Simulation summary

PBEsol gives a (010)-oriented surface of Ti<sub>5</sub>VC<sub>6</sub> (space group C2/m, No. 12) (9.0 Å thin film) a surface formation energy of 3.86 J m-2.
r2SCAN gives a (110)-oriented surface of V<sub>2</sub>CN (space group P4/mmm, No. 123) (4.1 Å thin film) (remark: doubtful: it includes the strain energy of another functional's geometry) a surface formation energy of 1.36 J m-2.
PBEsol gives a (001)-oriented surface of CrB-type strontium monosilicide (space group Cmcm, No. 63) (10.1 Å thin film) (remark: doubtful: it includes the strain energy of another functional's geometry) a surface formation energy of 0.81 J m-2.
PBEsol gives a (11-20)-oriented surface of ordered Cd<sub>0.5</sub>Hg<sub>0.5</sub>S<sub>0.5</sub>Te<sub>0.5</sub> (space group R3m, No. 160) (8.7 Å thin film) a surface formation energy of 0.17 J m-2.
PBE gives a (010)-oriented surface of ZrSn<sub>2</sub> (space group Fddd, No. 70) (7.3 Å thin film) a surface formation energy of 1.00 J m-2.
PBE+D3(BJ) gives the (11-20) surface of SnPbGe2 (space group R3m) (4.5 Å film) (remark: doubtful: it includes the strain energy of another functional's geometry) a surface formation energy of 0.59 J m-2.
PBE predicts that a (001)-oriented surface of W<sub>4</sub>GaS<sub>8</sub> (space group F-43m, No. 216) (14.7 Å thin film) has a surface formation energy of 0.39 J m-2.
PET-OMat-S (machine-learned potential) gives a (110)-oriented surface of C1b NiMnSb (6.2 Å thin film) a surface formation energy of 1.20 J m-2.